{"compound": "rhombohedral LuAlH3F9", "space_group": "R3", "method": "r2SCAN", "ρ [g/cm^3]": 3.78, "energy relative to competing phases [meV atom⁻¹]": 50, "atomisation energy per atom [eV/atom]": 4.65}
{"compound": "hexagonal Zn6Gd2Ge3", "space_group": "P-62m", "method": "r2SCAN", "net magnetization [μB/atom]": 0.00}